{"formula": "(101) surface of α-cristobalite SiO2 with 4.9 Q³ silanols per nm²", "case": "reaction O-H* + SiMe2(OMe)2 → O-SiMe2(OMe)* + MeOH (first ligand exchange), periodic cell with a 1.63 nm² cross section", "xc": "transition-state theory on HSE06-D3(BJ)//r2SCAN+rVV10 with a ωB97M-V cluster correction", "remark": "r2SCAN+rVV10 missed its lab check on barriers; a higher saddle may lie on the way", "log10(k/s⁻¹) from the adsorbed state at 100 °C": -3.6, "log10(k/s⁻¹) from the adsorbed state at 200 °C": -0.3, "log10(k/s⁻¹) from the adsorbed state at 300 °C": 1.9, "log10(k/s⁻¹) from the adsorbed state at 400 °C": 3.4}